First-principles data

| Formula | Case | Functional | Remark | Hf 4f7/2 core-level binding energy (CLBE, from the surface's pre-adsorption vacuum level, aligned to one measured peak) [eV] |
|---|---|---|---|---|
| hydroxylated monoclinic HfO2(-111), with 2.3 terminal OH and 2.3 bridging OH per nm² | surface Hf atom (bonded to 7 O; 1.8 Å below the adsorbate-free surface's top heavy atom) beside reacted BuPO3H2 (split into C4H10O3P (on Hf) and H (on O)), coverage 0.76 per nm² | r²SCAN ΔSCF on r²SCAN+rVV10 geometries | its lab check passed, but had no case like this; its calibration, in a metal, may not carry over; other products may be lower; less sure for a transition metal in a compound | 21.47 |